the gas-phase insertion MoH2Cp2 + SiF2 → MoH(SiHF2)Cp2 | ωB97M-V//ωB97X-D3(BJ) (remark: this method missed its lab check on transition metals' reaction enthalpies) | 298 K reaction enthalpy -188.9 kJ mol⁻¹ | free enthalpy of reaction ΔrG at 100 °C and 1 bar -124.7 kJ mol⁻¹ | free enthalpy of reaction ΔrG at 200 °C and 1 bar -107.0 kJ mol⁻¹ | free enthalpy of reaction ΔrG at 300 °C and 1 bar -89.4 kJ mol⁻¹ | free enthalpy of reaction ΔrG at 400 °C and 1 bar -71.9 kJ mol⁻¹